DFT results

Crystal, System, Theory, Remark, Standard deviation over sites of the transition level above valence band (0/-1) [eV], Standard deviation over sites of the transition level above valence band (-1/-2) [eV], Standard deviation over sites of the transition level above valence band (0/-2) [eV]
glassy O71.43Ta28.57, Gd(Ta) center, HSE, this method failed its lab check; a learned potential made the glass, 0.51, 0.35, 0.40